a single W adatom on monolayer MoS2, unreacted with the surface
functional: r2SCAN+rVV10
remark: this method missed its lab check; rests on an intact structure that is metastable against reacting with the surface
binding energy against the free atom (positive if bound): 1.92 eV